compound, space group, case, theory, result
Nb2VC2, P4/mbm, -, LAK, N(E) within ~0.4 eV of EF 0.455 states/eV per atom; formation energy referenced to the P4/mbm phases of Nb3C2 and V3C2 -68.72 meV/atom
TaNb3Mo4, Pmmm, "neutral v_Mo center (next to 6 Nb and 2 Ta), supercell size: 32 atoms", HSEsol, N(E) within ~0.4 eV of EF 0.657 states/eV per atom